{"formula": "TaNbNi6", "sg": "Cmmm", "xc": "DFT (r2SCAN)", "longitudinal wave speed c_L in a polycrystal [km s⁻¹]": 5.843, "polycrystalline transverse sound velocity [km s⁻¹]": 3.038, "Θ_D (elastic) [K]": 441.6}